According to PET-OMat-S (machine-learned potential), Ag2SbAlSe4 (space group I-4) has an elastic tensor component C11 of 50.65 GPa, an elastic tensor component C12 of 40.73 GPa, an elastic tensor component C13 of 40.26 GPa, an elastic tensor component C33 of 56.82 GPa and an elastic tensor component C44 of -16.35 GPa.

At the MACE-MPA-0 (machine-learned potential) level, FeIr2Cd3 (space group P4/mmm) (remark: not the ground state) shows an elastic tensor component C11 of 119.9 GPa, an elastic tensor component C12 of 133.2 GPa, an elastic tensor component C13 of 135.7 GPa, an elastic tensor component C33 of 167.0 GPa and an elastic tensor component C44 of 92.59 GPa.

At the DFT (PBEsol) level, PtNa2O2 (space group P-3m1) (remark: doubtful: the cell is unstable against strain in DFT) shows an elastic tensor component C11 of 45.49 GPa, an elastic tensor component C12 of 97.37 GPa, an elastic tensor component C13 of 11.87 GPa, an elastic tensor component C33 of 37.38 GPa and an elastic tensor component C44 of 3.25 GPa.

According to PET-OMat-S (machine-learned potential), Si6MoWCo4 (space group I4/mmm) (remark: doubtful: the cell is unstable against strain in DFT) has an elastic tensor component C11 of 242.0 GPa, an elastic tensor component C12 of 160.5 GPa, an elastic tensor component C13 of 171.0 GPa, an elastic tensor component C33 of 303.5 GPa and an elastic tensor component C44 of 73.40 GPa.

According to PET-MAD-S 1.6 (machine-learned potential), CsIF2 (space group P63/mmc) has an elastic tensor component C11 of 20.56 GPa, an elastic tensor component C12 of 9.27 GPa, an elastic tensor component C13 of 10.41 GPa, an elastic tensor component C33 of 18.25 GPa and an elastic tensor component C44 of -1.74 GPa.

According to PET-OMat-S (machine-learned potential), Rh2CuTi3 (space group P4/mmm) (remark: doubtful: the cell is unstable against strain in DFT) has an elastic tensor component C11 of 122.4 GPa, an elastic tensor component C12 of 200.4 GPa, an elastic tensor component C13 of 155.0 GPa, an elastic tensor component C33 of 164.7 GPa and an elastic tensor component C44 of 56.05 GPa.

According to HSE06 hybrid DFT, ZrTiTa2Si2 (space group P4mm) (remark: doubtful: the cell is unstable against strain in DFT) has an elastic tensor component C11 of 197.8 GPa, an elastic tensor component C12 of 211.6 GPa, an elastic tensor component C13 of 84.16 GPa, an elastic tensor component C33 of 359.6 GPa and an elastic tensor component C44 of 88.95 GPa.

According to PET-OMat-S (machine-learned potential), MnCaF6 (space group R-3m) (remark: doubtful: the cell is unstable against strain in DFT) has an elastic tensor component C11 of 12.56 GPa, an elastic tensor component C12 of 92.39 GPa, an elastic tensor component C13 of 50.59 GPa, an elastic tensor component C33 of 136.4 GPa and an elastic tensor component C44 of 9.15 GPa.

According to PET-MAD-S 1.6 (machine-learned potential), Cs2LiWF6 (space group Fm-3m) has an elastic tensor component C11 of -13.37 GPa, an elastic tensor component C12 of 77.33 GPa and an elastic tensor component C44 of 14.28 GPa.

At the PET-OMat-S (machine-learned potential) level, Na2CuPS4 (space group I-42m) (remark: doubtful: the cell is unstable against strain in DFT) shows an elastic tensor component C11 of 49.80 GPa, an elastic tensor component C12 of 36.66 GPa, an elastic tensor component C13 of 29.02 GPa, an elastic tensor component C33 of 79.23 GPa and an elastic tensor component C44 of -67.17 GPa.

According to PET-MAD-S 1.6 (machine-learned potential), Pd5GeSi4 (space group P4/mmm) has an elastic tensor component C11 of 159.2 GPa, an elastic tensor component C12 of 117.5 GPa, an elastic tensor component C13 of 119.5 GPa, an elastic tensor component C33 of 172.6 GPa and an elastic tensor component C44 of -3.46 GPa.

At the HSE06 hybrid DFT level, Hg2ZrHf (space group P4mm) (remark: doubtful: the cell is unstable against strain in DFT) shows an elastic tensor component C11 of 76.71 GPa, an elastic tensor component C12 of 152.1 GPa, an elastic tensor component C13 of 90.78 GPa, an elastic tensor component C33 of 132.0 GPa and an elastic tensor component C44 of 50.60 GPa.

According to DFT (PBEsol), Sb3AlN3P (space group P3m1) (remark: doubtful: the cell is unstable against strain in DFT) has an elastic tensor component C11 of 111.2 GPa, an elastic tensor component C12 of 119.1 GPa, an elastic tensor component C13 of 54.80 GPa, an elastic tensor component C33 of 128.2 GPa and an elastic tensor component C44 of 17.23 GPa.

According to HSE06 hybrid DFT, GaScO3 (space group R-3c) (remark: doubtful: the cell is unstable against strain in DFT) has an elastic tensor component C11 of 207.4 GPa, an elastic tensor component C12 of 381.3 GPa, an elastic tensor component C13 of 102.7 GPa, an elastic tensor component C33 of 259.1 GPa and an elastic tensor component C44 of 69.73 GPa.

At the PET-OMAD-S (machine-learned potential) level, LaYGaSi (space group F-43m) shows an elastic tensor component C11 of 64.43 GPa, an elastic tensor component C12 of 69.15 GPa and an elastic tensor component C44 of 34.00 GPa.

According to rVV10, LaCa2C2 (space group R-3m) (remark: doubtful: the cell is unstable against strain in DFT) has an elastic tensor component C11 of 7.08 GPa, an elastic tensor component C12 of 99.91 GPa, an elastic tensor component C13 of 18.88 GPa, an elastic tensor component C33 of 26.58 GPa and an elastic tensor component C44 of 2.97 GPa.